Calculated properties

BaSrSiO4 (space group P2_1/m, #11), neutral strontium vacancy defect, 28-atom cell by HSE06 hybrid DFT -> calculated widest gap near the Fermi level 4.579 eV, calculated gap between filled and empty levels 0.000 eV, net spin moment of the cell 2 μB, largest spin moment on one atom 0.624 μB
ordered Ta2Ga0.5Al0.5C (space group P-6m2, #187) by HISS -> density of states within about 0.4 eV of the Fermi level 0.263 states/eV per atom
ordered Hf0.75Zr0.25Se0.25Te1.75, tantalum-for-hafnium substitution (site 1 of 3) in a sheet, 1 in 12 by BEEF-vdW -> work function 5.0 eV
Y3ScIr4 (space group P4/mmm, #123), neutral iridium on the scandium site, 32-atom cell, from the pure elements by r2SCAN meta-GGA -> formation energy 3.9 eV
Fe12Pd3Pt (space group Im-3m) by r2SCAN meta-GGA -> volume 13 Å³ per atom
Ba3ZrTi2O9 (space group Amm2, #38), neutral barium vacancy defect (site 2 of 2), 30-atom cell by HSE06 hybrid DFT -> calculated widest gap near the Fermi level 2.890 eV, calculated gap between filled and empty levels 0.000 eV, net spin moment of the cell 2 μB, largest spin moment on one atom 0.593 μB
HfSnSe2Te2 (space group P-3m1, #164), neutral tin on the hafnium site, 24-atom cell by r²SCAN+D3(BJ) -> mean outward shift of the defect site's first shell of neighbours 0.063 Å, largest shift of a host atom 0.066 Å
TiNi5 (space group Cmmm, #65), (010) slab, 5.3 Å film by MS-PBEl -> density of states within about 0.2 eV of the Fermi level 1.134 states/eV per atom
Bi2Ti2O7 (space group C2/m), (110) surface, 11.2 Å film by HSE06 hybrid DFT -> calculated smallest direct gap 3.796 eV [experiment: bulk Bi2Ti2O7 (pyrochlore, Fd-3m): band gap = 2.8 eV (approximate)]
Sn3ZnO4 (space group Pm, #6) by r²SCAN+rVV10 -> bulk modulus 32 GPa
MnNiF6 (space group R-3, #148), (11-20) slab, 7.4 Å film by r2SCAN meta-GGA -> mean distance to the nearest neighbour 1.800 Å, distance between the film's outermost nuclei 7.426 Å, shortest distance between two atoms 1.719 Å
ordered Hf0.75Zr0.25IrNi (space group Cm, #8) by r²SCAN-L (remark: doubtful: it includes the strain energy of another functional's geometry) -> formation energy -0.7 eV per atom
PtTa2S6 (space group C2/m), Sb substituting for S (site 2 of 3), 1 in 18 by r²SCAN+D3(BJ) -> density of states within about 0.4 eV of the Fermi level 0.195 states/eV per atom
RuSn2 (space group I4/mcm, #140), tungsten-for-tin substitution, 1 in 16 by GGA-PBEsol -> density of states within about 0.4 eV of the Fermi level 0.602 states/eV per atom
Sr2PbO4-type Cd2SnO4, aluminum-for-tin substitution, 1 in 4 by GGA-PBEsol -> net spin moment of the cell 0.999 μB, largest spin moment on one atom 0.143 μB
LaRhPdIn2 (space group P4/nmm, #129), (100) slab, 9.1 Å film by BLYP (remark: doubtful: it includes the strain energy of another functional's geometry) -> surface energy 0.4 J/m²